First-principles data

Crystal  Case  Functional  Remark  Core-level Hf 4f7/2 binding energy (from the vacuum level of the adsorbate-free surface, calibrated to one measured line) [eV]
F-terminated m-HfO2(-111) (18.3 F nm⁻²)  Hf atom (bonded to 3 N and 5 C, and to F of the surface) of intact adsorbed HfCp(NMe2)3, coverage 0.76 per nm²  r2SCAN ΔSCF on r2SCAN+rVV10 geometries  its lab check passed, but had no case like this; the surface is metastable, as it has a lower form; its calibration, in a metal, may not carry over; a bond of the surface opens; less sure for a transition metal in a compound  22.54